Calculated properties

| Compound | Space group | System | Method | Remark | Result |
|---|---|---|---|---|---|
| Ti4PtS10 | C2/m | under biaxial strain of +2% in the (001) plane | r2SCAN+rVV10 | - | largest Ti–ligand distance in the first coordination shell 2.453 Å; lattice strain perpendicular to the (001) planes -1.389 % |
| Ti3Ni4Ge4 | Immm | - | r2SCAN | - | largest Ti–ligand distance in the first coordination shell 2.774 Å |
| Na2ScTiO4 | P2/m | under biaxial strain of +0.8% in the (001) plane | r2SCAN | - | largest Ti–ligand distance in the first coordination shell 2.095 Å; lattice strain perpendicular to the (001) planes -0.398 % |
| K2Ti4O9 | C2/m | external pressure of 16 GPa | HSE06 | - | largest Ti–ligand distance in the first coordination shell 2.196 Å; ΔV/V0 -14.52 % |
| TaTi3Co12 | Immm | external pressure of 3 GPa | r2SCAN | doubtful | largest Ti–ligand distance in the first coordination shell 2.588 Å; ΔV/V0 -1.538 % |
| ordered Hf0.5Zr0.25Ti0.25N | C2/m | under biaxial strain of +3% in the (100) plane | r2SCAN | - | largest Ti–ligand distance in the first coordination shell 2.272 Å; lattice strain perpendicular to the (100) planes -2.175 % |
| Ti4CoNi3Si4 | Pm | -1.5% uniaxial deformation along [010] | r2SCAN | - | largest Ti–ligand distance in the first coordination shell 2.915 Å; strain averaged over the two transverse directions 0.473 % |
| TiMoGe | Pnma | - | r2SCAN | - | largest Ti–ligand distance in the first coordination shell 3.053 Å |
| Ti4CN3 | Cmmm | +0.8% uniaxial deformation along [010] | r2SCAN | - | largest Ti–ligand distance in the first coordination shell 2.180 Å; strain averaged over the two transverse directions -0.146 % |
| Ti2Co3NiSiGe3 | P1 | +1% uniaxial deformation along [100] | r2SCAN | - | largest Ti–ligand distance in the first coordination shell 3.220 Å; strain averaged over the two transverse directions -0.249 % |
| Ti2CuAl | Pmmm | at 12 GPa | r2SCAN | - | largest Ti–ligand distance in the first coordination shell 2.786 Å; ΔV/V0 -7.684 % |
| TiTeSe2 | Pm | +3.6% uniaxial strain along [100], other dimensions held | r2SCAN+D3(BJ) | doubtful | largest Ti–ligand distance in the first coordination shell 3.261 Å |
| TiNbSi4 | C2/m | under biaxial strain of +1.5% in the (001) plane | r2SCAN | - | largest Ti–ligand distance in the first coordination shell 2.898 Å; lattice strain perpendicular to the (001) planes -0.914 % |
| Ti3Te4 | C2/m | at 4.5 GPa | r2SCAN | - | largest Ti–ligand distance in the first coordination shell 3.379 Å; ΔV/V0 -6.182 % |
| Ti4Co2AgIn4 | P2/m | under biaxial strain of -2.4% in the (001) plane | r2SCAN | - | largest Ti–ligand distance in the first coordination shell 2.506 Å; lattice strain perpendicular to the (001) planes 1.972 % |
| ZrTi2V6 | C2/m | external pressure of 15 GPa | PBEsol | - | largest Ti–ligand distance in the first coordination shell 2.978 Å; ΔV/V0 -8.297 % |